Simulation summary

According to rev-vdW-DF2, the dissociation of W((CH3)3CN)2* into W((CH3)3CN)* and (CH3)3CN* on W(110) (remark: this method missed its lab check; no saddle, and the path may rise further) has an energy of the proposed path's top above the adsorbed reactant of 0.79 eV. According to rev-vdW-DF2, the RuH2(PF3)* ⟶ RuH2* + PF3* dissociation on the mixed Ru/Si-terminated (110) facet of RuSi (CsCl type) (remark: this method missed its lab check; no saddle was found on the path) has an energy of the proposed path's top above the adsorbed reactant of 0.61 eV. At the optB88-vdW//rev-vdW-DF2 level, Mo(N(CH3)2)4(ad) → Mo(N(CH3)2)3(ad) + N(CH3)2(ad) on Mo3Si(110) (Si-terminated) (remark: the same calculation in rev-vdW-DF2 missed its lab check; an adsorbed state has a lower form, perhaps behind a barrier; no saddle was found on the path) shows an energy of the proposed path's top above the adsorbed reactant of 0.24 eV. According to optB88-vdW//rev-vdW-DF2, the reaction Ti(CH3CH(CH3)O)3* → Ti(CH3CH(CH3)O)2* + CH3CH(CH3)O* on Si-terminated C54-TiSi2(111) (remark: the same calculation in rev-vdW-DF2 missed its lab check; no saddle was found on the path) has an energy of the proposed path's top above the adsorbed reactant of 0.90 eV. At the r²SCAN+rVV10//rev-vdW-DF2 level, the reaction Ru(CH3C(O)CHC(CH2)O)* → Ru* + CH3C(O)CHC(CH2)O* on Ru(10-15) (remark: the same calculation in rev-vdW-DF2 missed its lab check; no saddle, and the path may rise further) shows an energy of the proposed path's top above the adsorbed reactant of 1.11 eV. At the optB88-vdW//rev-vdW-DF2 level, *SiH2I2 → *SiHI2 + *H on the Co/Si-terminated CoSi2(110) facet (remark: the same calculation in rev-vdW-DF2 missed its lab check; it probably has a faster way to split; no saddle was found on the path) shows an energy of the proposed path's top above the adsorbed reactant of 0.17 eV and an energy of the proposed path's top relative to the gas-phase reactant of -0.86 eV. According to optB88-vdW//rev-vdW-DF2, TaH2* → TaH* + H* on the N-terminated ε-TaN(10-11) surface (remark: the same calculation in rev-vdW-DF2 missed its lab check; no saddle, as the path falls straight to the products) has an energy of the proposed path's top above the adsorbed reactant of 0.44 eV. According to r²SCAN+rVV10//rev-vdW-DF2, the reaction CuCl* → Cu* + Cl* on Al-terminated θ-CuAl2(001) precovered with 4.1 CH3 per nm² (in-plane cell area 1.46 nm²) (remark: the same calculation in rev-vdW-DF2 missed its lab check on clean surfaces' barriers; the surface itself rearranges; an adsorbed state may be short-lived; it may split as it lands; no saddle, as the path falls straight to the products) has an energy of the proposed path's top above the adsorbed reactant of 0.14 eV. According to RPBE//rev-vdW-DF2, the reaction Hf(NH)Cl3* → Hf(HCl)NCl2* on Hf/N-terminated HfN(100) (remark: the program warned about an electronic state; probably too high; no saddle, and the path may rise further; the top lies below the separated reactants or products) has an energy of the proposed path's top above the adsorbed reactant of 2.86 eV. At the RPBE//rev-vdW-DF2 level, the reaction Al(C2H5)2(CH3)* → Al(C2H5)2* + CH3* on Al-terminated Al3Ta(110) (remark: no saddle, as the path falls straight to the products) shows an energy of the proposed path's top above the adsorbed reactant of 0.04 eV and an energy of the proposed path's top relative to the gas-phase reactant of -0.11 eV. At the RPBE//rev-vdW-DF2 level, the reaction Co(CO)3(NO)* → Co(CO)3* + NO* on Al/Co-terminated CoAl(110) (remark: the program warned about an electronic state; no saddle was found on the path) shows an energy of the proposed path's top above the adsorbed reactant of 0.07 eV and an energy of the proposed path's top relative to the gas-phase reactant of -1.03 eV. At the rev-vdW-DF2 level, the reaction Al(N(CH3)2)(CH3)2* → Al(N(CH3)2)(CH3)* + CH3* on Al-terminated γ-TiAl(110) (remark: this method missed its lab check; no saddle was found on the path; the top lies below the separated reactants or products) shows an energy of the proposed path's top above the adsorbed reactant of -0.05 eV and an energy of the proposed path's top relative to the gas-phase reactant of -1.81 eV. According to r²SCAN+rVV10//rev-vdW-DF2, the reaction MoO(OH)* → MoO* + OH* on Mo(111) (remark: the same calculation in rev-vdW-DF2 missed its lab check; no saddle was found on the path) has an energy of the proposed path's top above the adsorbed reactant of 0.78 eV. At the rev-vdW-DF2 level, the reaction MoO2Br* → MoOBr* + O* on Si-terminated hexagonal MoSi2(10-11) (remark: this method missed its lab check; no saddle, as the path falls straight to the products) shows an energy of the proposed path's top above the adsorbed reactant of 0.89 eV. At the rev-vdW-DF2 level, the reaction AlH(CH3)2Cl* → Al(CH3)2Cl* + H* on Al-terminated Al3Ti(110) (remark: this method missed its lab check; no saddle was found on the path; the top lies below the separated reactants or products) shows an energy of the proposed path's top above the adsorbed reactant of 0.05 eV. According to rev-vdW-DF2, the reaction Ru(C6H6)(chd)* → Ru(C6H6)* + chd* on Al-terminated RuAl(100) (chd: 1,3-cyclohexadiene) (remark: this method missed its lab check; a lower path, on which other bonds change too, may exist; a much lower path may exist; no saddle, and the path may rise further) has an energy of the proposed path's top above the adsorbed reactant of 3.26 eV and an energy of the proposed path's top relative to the gas-phase reactant of 2.63 eV.